formula, symmetry, case, theory, result
PdNiSi₂, P2₁/m, biaxially strained by +4.5% in the (001) plane, r2SCAN, DOS near EF (about ±0.2 eV) 0.284 states/eV per atom
vanadium monoarsenide, P6₃/mmc, -, WC, DOS near EF (about ±0.2 eV) 0.730 states/eV per atom
TiMoN₂, R3̄m, at p = 3 GPa, r2SCAN, DOS near EF (about ±0.2 eV) 0.504 states/eV per atom; Fermi velocity averaged over the Fermi surface 5.562 10⁵ m/s
ZrIr₃Si₃Ge, Pm, -, PW91, DOS near EF (about ±0.2 eV) 0.317 states/eV per atom
Sr₂HfRuO₆, P4/mmm, -, PBE, DOS near EF (about ±0.2 eV) 0.242 states/eV per atom; spin polarization near the Fermi level -60.43 %; largest atomic spin magnetic moment 1.380 μB
Fe₂Co₃MnNi₂, Pmmm, -, rVV10, DOS near EF (about ±0.2 eV) 1.085 states/eV per atom; spin polarization near the Fermi level -3.10 %; largest atomic spin magnetic moment 2.768 μB
ZrTi₃Si₄, Pm, biaxially strained by +2.4% in the (100) plane, PBE, DOS near EF (about ±0.2 eV) 0.322 states/eV per atom; strain energy per atom 16.06 meV atom⁻¹; average of the two in-plane principal stresses (tension taken as positive) 6.532 GPa
ZrVSiGe, Pmm2, -, PW91, DOS near EF (about ±0.2 eV) 0.853 states/eV per atom; Fermi velocity averaged over the Fermi surface 3.056 10⁵ m/s
Sc₃CoC₄, Immm, -, optB88-vdW, DOS near EF (about ±0.2 eV) 0.374 states/eV per atom
HfTi₃N₂, Amm2, +1% uniaxial strain parallel to [010], SCAN, DOS near EF (about ±0.2 eV) 0.445 states/eV per atom
Ag₅Ge₂, R3̄m, biaxially strained by -1% in the (101̄0) plane, RPBE, DOS near EF (about ±0.2 eV) 0.312 states/eV per atom
Li₂Ba₂Cd₃Sn₃, Cm, biaxially strained by -2.25% in the (100) plane, PBEsol, DOS near EF (about ±0.2 eV) 0.493 states/eV per atom
PdCr₂RuP₄, P3̄m1, -, PBEsol, DOS near EF (about ±0.2 eV) 0.570 states/eV per atom
PbGeSe₃, R3m, same cell size and shape as PbSiSe₃, rev-vdW-DF2, DOS near EF (about ±0.2 eV) 0.319 states/eV per atom
TaW₂MoP₄, Amm2, -, PW91, DOS near EF (about ±0.2 eV) 0.389 states/eV per atom
LaFeSi, P4/nmm, at p = 15 GPa, PBEsol, DOS near EF (about ±0.2 eV) 0.796 states/eV per atom